crystal & case & method & remark & result \\
\hline
a 4-layer stack of H-MoTe2 in AbA BcB CbC BaB stacking & sites lettered from the bottom, anions in capitals & r²SCAN+rVV10 & - & spacing between the facing atomic planes of layers 1 and 2 (from the bottom) 3.567 Å; spacing between the facing atomic planes of layers 2 and 3 (from the bottom) 3.523 Å; spacing between the facing atomic planes of layers 3 and 4 (from the bottom) 3.570 Å \\
5-layer WS₂ slab with the stacking sequence AbA-BcB-AbA-BaB-AbA & stacking listed bottom to top, anions in uppercase & r²SCAN+rVV10 & - & spacing between the facing atomic planes of layers 1 and 2 (from the bottom) 3.127 Å; spacing between the facing atomic planes of layers 2 and 3 (from the bottom) 3.118 Å; spacing between the facing atomic planes of layers 3 and 4 (from the bottom) 3.126 Å; spacing between the facing atomic planes of layers 4 and 5 (from the bottom) 3.135 Å \\
a 4-layer stack of BN in Ab Ca Ab Ba stacking & sites lettered from the bottom, anions in capitals & r²SCAN+rVV10 & - & spacing between the facing atomic planes of layers 1 and 2 (from the bottom) 3.275 Å; spacing between the facing atomic planes of layers 2 and 3 (from the bottom) 3.265 Å; spacing between the facing atomic planes of layers 3 and 4 (from the bottom) 3.289 Å \\
few-layer MoS₂ (5 layers, AbA CaC AcA CaC AbA stacking order) & stacking listed bottom to top, anions in uppercase & r²SCAN+rVV10 & - & spacing between the facing atomic planes of layers 1 and 2 (from the bottom) 3.098 Å; spacing between the facing atomic planes of layers 2 and 3 (from the bottom) 3.109 Å; spacing between the facing atomic planes of layers 3 and 4 (from the bottom) 3.109 Å; spacing between the facing atomic planes of layers 4 and 5 (from the bottom) 3.098 Å \\
5-layer stack of WSe2 in AbA CaC AbA BaB AbA stacking & stacking listed bottom to top, anions in uppercase & optB86b-vdW & not checked against measurements & spacing between the facing atomic planes of layers 1 and 2 (from the bottom) 3.199 Å; spacing between the facing atomic planes of layers 2 and 3 (from the bottom) 3.199 Å; spacing between the facing atomic planes of layers 3 and 4 (from the bottom) 3.188 Å; spacing between the facing atomic planes of layers 4 and 5 (from the bottom) 3.188 Å \\
stack of α-In2Se3 (fourfold side down), α-In2Se3 (fourfold side down) and α-In2Se3 (fourfold side up) (bottom to top) in AbBcA BaAcB AcBbA stacking & stacking listed bottom to top, anions in uppercase & optB86b-vdW & not checked against measurements; rough, as the gap is nearly or fully closed & spacing between the facing atomic planes of layers 1 and 2 (from the bottom) 2.991 Å; spacing between the facing atomic planes of layers 2 and 3 (from the bottom) 2.821 Å \\
MoS₂-WS₂-MoS₂ sandwich structure with AbA-CaC-AcA stacking order from bottom to top & site order bottom to top, uppercase = anion, coherently strained layers & r²SCAN+rVV10 & not checked against measurements & spacing between the facing atomic planes of layers 1 and 2 (from the bottom) 3.111 Å; spacing between the facing atomic planes of layers 2 and 3 (from the bottom) 3.126 Å \\
stack of MoSe2, WSe2 and WSe2 (bottom to top) in AbA CaC BcB stacking & site order bottom to top, uppercase = anion, coherently strained layers & r²SCAN+rVV10 & not checked against measurements & spacing between the facing atomic planes of layers 1 and 2 (from the bottom) 3.262 Å; spacing between the facing atomic planes of layers 2 and 3 (from the bottom) 3.278 Å \\
3-layer stack of WSi2N4 in AbBcBbA BcCaCcB CaAbAaC stacking & stacking listed bottom to top, anions in uppercase & DFT-LDA & not checked against measurements & spacing between the facing atomic planes of layers 1 and 2 (from the bottom) 3.000 Å; spacing between the facing atomic planes of layers 2 and 3 (from the bottom) 3.000 Å \\
a 3-layer stack of GaSe in AbbA BaaB AbbA stacking & sites lettered from the bottom, anions in capitals & optB86b-vdW & not checked against measurements & spacing between the facing atomic planes of layers 1 and 2 (from the bottom) 3.239 Å; spacing between the facing atomic planes of layers 2 and 3 (from the bottom) 3.239 Å \\
4-layer stack of InSe in AbbA BccB CaaC AccA stacking & stacking listed bottom to top, anions in uppercase & DFT-LDA & not checked against measurements & spacing between the facing atomic planes of layers 1 and 2 (from the bottom) 2.866 Å; spacing between the facing atomic planes of layers 2 and 3 (from the bottom) 2.868 Å; spacing between the facing atomic planes of layers 3 and 4 (from the bottom) 2.950 Å \\
nanosheet of GaS with 3 quadruple layers arranged as AbbA BccB CaaC & stacking listed bottom to top, anions in uppercase & optB86b-vdW & not checked against measurements & spacing between the facing atomic planes of layers 1 and 2 (from the bottom) 3.125 Å; spacing between the facing atomic planes of layers 2 and 3 (from the bottom) 3.125 Å \\